* Au2SnBi (Pmmn), (100) surface, 8.8 Å film: BLYP (remark: doubtful) density of states within about 0.2 eV of the Fermi level 0.481 states/eV per atom